Calculated properties

r²SCAN gives CuIn3Ni (space group Imma) a nearest-neighbour Ni–In distance of 2.61 angstrom and a nearest-neighbour Cu–In distance of 2.68 angstrom.
r²SCAN predicts that Al2Cu3Ti (space group P6_3/mmc) has a ΔHf of -0.28 eV atom⁻¹.